double perovskite Ca2AlTaO6 by DFT (r2SCAN) -> field gradient Vzz (Ca) -2.04 ×10²¹ V/m², field gradient's asymmetry (Ca) 0.59, quadrupole coupling size (Ca) 2.01 MHz, highest NQR line (Ca) 0.416 MHz, field gradient Vzz (Al) -0.148 ×10²¹ V/m², field gradient's asymmetry (Al) 0.60